Simulation summary

crystal & space group & functional & hole-band spin splitting [meV] & k-linear spin-splitting coefficient of the valence band [eV Å] & SOC-induced conduction-band spin splitting [meV] & conduction band spin splitting parameter α$_{c}$ [eV Å] \\
\hline
C$_{6}$HCl$_{6}$N & Pbcm & r²SCAN with spin–orbit coupling & 0.00 & 0.00 & 0.00 & 0.00 \\